Formula	Space group	Method	Result
trigonal InAl<sub>2</sub>Sb<sub>3</sub>	P3m1	RPBE	theoretical smallest direct gap 0.400 eV
Mg2Zn4S3Se3	P3m1	PET-MAD-S 1.6 (machine-learned potential)	volume 22.2 Å³ per atom
Hf3TaTi2N6	C2/m	optB88-vdW	density of states within about 0.4 eV of the Fermi level 0.430 states/eV per atom
tetragonal YGaAl<sub>2</sub>N<sub>4</sub>	P-42m	DFT (PBEsol)	volume 12.4 Å³ per atom